First-principles data

Compound; Symmetry; Case; Functional; Remark; Result; lab value
rhombohedral boron nitride; -; isolated sheet, 4 layers; rev-vdW-DF2; -; cleaving energy 0.41 J/m2; -
Pd₁₂ZrGe₂Si₃; P-6; -; PET-OMAD-S (machine-learned potential); -; "C44 73.75 GPa; highest zone-center phonon frequency of the computed cell 380.1 cm-1; polycrystalline Poisson's ratio ν (Hill average) 0.412; polycrystalline longitudinal sound velocity 4.508 km/s; polycrystalline transverse sound velocity 1.744 km/s; θD from elastic constants 241.2 K"; -
delta-TiH2; Fm-3m; (111) surface, 15.3 Å film; PBE; -; density of electronic states g(E) within roughly 0.2 eV on either side of the Fermi level 0.691 states/eV per atom; -
NaCl-type rubidium bromide(110) surface; -; 14.5 Å film; PBE+D3; doubtful: it includes the strain energy of another functional's geometry; surface energy σ 0.39 J/m2; -
MnCoBi₄; P2/m; -; SevenNet-l3i5 (machine-learned potential); doubtful: it relaxed to a cell whose proportions differ from the given one's by over 8%; "G_VRH 18.51 GPa; E_Hill 50.81 GPa; highest zone-center phonon frequency of the computed cell 195.5 cm-1"; -
Si2CGe; R3m; -; LDA; -; density of electronic states g(E) within roughly 0.4 eV on either side of the Fermi level 0.195 states/eV per atom; -
Pb5Se3Te2; C2/m; -; PBE; -; cell volume per atom 32.0 Å³/atom; -
Ir2NbVO8; Pmmm; N substituting for O (next to 1 Ir and 2 Nb), 1 in 16; LDA; doubtful: it includes the strain energy of another functional's geometry; substitutional energy 2.57 eV; -
ordered Hf₀.₅Zr₀.₅NCl; R3m; neutral N monovacancy (VN) (next to 1 Hf and 3 Zr), 24-atom cell; PBE+D3(BJ); -; "computed largest gap near EF 0.997 eV; computed energy gap between occupied and unoccupied states 0.000 eV"; -
rutile-type silicon dioxide(100) surface; -; 10.5 Å film; PBE; -; electron affinity χ 4.27 eV; SiO2 (phase not stated): electron affinity = 0.9 eV
Ti₃Ta₃Al₂C₄; P3m1; -; PET-OMAD-S (machine-learned potential); -; "G_VRH 119.1 GPa; E_Hill 291.0 GPa; C11 327.4 GPa; C12 90.90 GPa; C13 109.3 GPa; C33 295.4 GPa"; -
cesium lead tribromide (CsPbBr₃); Pnma; (010) surface plane, 4.5 Å film; MACE-MPA-0 (machine-learned potential); -; surface energy σ 0.12 J/m2; -
GeSb₂Se₂Te₂; R3m; isolated sheet, 1 layer; rev-vdW-DF2; -; "avg. NN distance rNN 2.869 angstrom; separation of the outermost nuclei along the surface normal 10.77 angstrom; a-axis length 4.126 angstrom"; -
MoSeTe; P3m1; -; rev-vdW-DF2; -; cell volume per atom 22.8 Å³/atom; -
Si₃CGe₂; P3m1; -; PBEsol; -; density of electronic states g(E) within roughly 0.4 eV on either side of the Fermi level 0.141 states/eV per atom; -
Sb₂STe₂; R3m; isolated sheet, 2 layers; PBE+D3; doubtful; E_vac − E_VBM 4.24 eV; -
NaCuCl2; P3m1; (11-20) surface, 8.1 Å film; HSE06; -; computed Eg^dir 3.755 eV; -
LiTiO₂(100) surface; I4₁/amd; 4.1 Å film; PBEsol; -; density of electronic states g(E) within roughly 0.2 eV on either side of the Fermi level 0.542 states/eV per atom; -
SnGe2SiO8; Pmmn; -; SCAN; -; electron effective mass m* 0.28 m0; -
TiCrCo4; F-43m; neutral Co-on-Ti antisite, 24-atom cell; PBE; -; "density of electronic states g(E) within roughly 0.4 eV on either side of the Fermi level 1.499 states/eV per atom; electron spin polarization in an energy window around EF -16.51 %; total spin magnetic moment of the cell 34.25 Bohr magnetons; maximum site-projected spin moment 2.581 Bohr magnetons"; -
cotunnite-type barium hydride(100) surface; -; 13.3 Å film; PBEsol; -; computed Eg^dir 2.941 eV; -
zinc-blende GaAs; F-43m; (110) surface, 6.1 Å film; HSE06@PBE; -; electron affinity χ 4.48 eV; electron affinity = 4.07 eV (single crystal, (110) face, photoelectric threshold minus gap)
ordered GaSe₀.₅S₀.₅; P3m1; As-on-Se substitution (AsSe) (site 2 of 2), 1 in 8; PBE+D3(BJ); doubtful: the moment doesn't fit the electron count, so bands are partly filled on this k-mesh; "total spin magnetic moment of the cell 0.555 Bohr magnetons; maximum site-projected spin moment 0.045 Bohr magnetons"; -
Ti₂NbN₃; Immm; -; PBE; -; density of electronic states g(E) within roughly 0.2 eV on either side of the Fermi level 0.426 states/eV per atom; -
RuIrO₄(010) surface; Cmmm; 12.6 Å film; LDA; -; electron work function 6.08 eV; -
copper indium oxide (CuInO₂); P3m1; (11-20) surface plane, 5.1 Å film; PBEsol; -; surface energy σ 0.75 J/m2; -
CoNiCu(100) surface; C2/m; 6.1 Å film; PBEsol; -; "avg. NN distance rNN 2.450 angstrom; slab thickness between the outermost nuclei 4.091 angstrom; min. internuclear distance 2.450 angstrom"; -
PbSnSTe(11-20) surface; R3m; 4.3 Å film; PW91; doubtful: it includes the strain energy of another functional's geometry; surface energy σ 0.13 J/m2; -
ordered AgMg₀.₅Zn₁.₅; Cmcm; -; PET-OMAD-S (machine-learned potential); -; E_f -0.04 eV atom⁻¹; -
copper thiochromite (CuCr₂S₄); I4₁/amd; neutral Cu monovacancy (VCu), 28-atom cell; PBE; -; "average outward movement of the atoms coordinating the defect site -0.048 angstrom; maximum host-atom displacement Δr_max 0.098 angstrom"; -
YNbO4; P21; -; PBEsol; -; E_f -3.17 eV atom⁻¹; -
Zr₄CrN₅; Immm; neutral Zr monovacancy (VZr) (site 2 of 2), 30-atom cell, from the pure elements; LDA; doubtful: it includes the strain energy of another functional's geometry; E_f 4.61 eV; -